First-principles data

Q: What does r2SCAN give for a (010)-oriented triclinic K3NS2O6·H2O surface (No. 2) (OH-terminated, with O beneath)?
A: The surface relaxation Δz of the outer H atoms (relative to the slab center, outward positive) is 0.04 angstrom and the surface relaxation Δz of the outer O atoms (relative to the slab center, outward positive) is -0.07 angstrom.